| formula | system | method | remark | areal density of contacts from the film's Ba to the electrode's Ru [per nm²] | shortest length of contacts from the film's Ba to the electrode's Ru [Å] | mean length of contacts from the film's Ba to the electrode's Ru [Å] | areal density of contacts from the film's Ba to the electrode's Sr [per nm²] | shortest length of contacts from the film's Ba to the electrode's Sr [Å] | mean length of contacts from the film's Ba to the electrode's Sr [Å] |
|---|---|---|---|---|---|---|---|---|---|
| tetragonal (P4mm) BaTiO3(001) sandwiched between RuO2-terminated SrRuO3(001) electrodes under short-circuit conditions | 17 cation planes thick, ending in BaO, at -1% biaxial strain, cubic perovskite SrRuO3 strained to fit the film, abrupt single-domain model, at the interface that the polarization points toward | r²SCAN+rVV10 | not checked against measurements | 26.0 | 3.40 | 3.40 | 6.5 | 3.97 | 3.97 |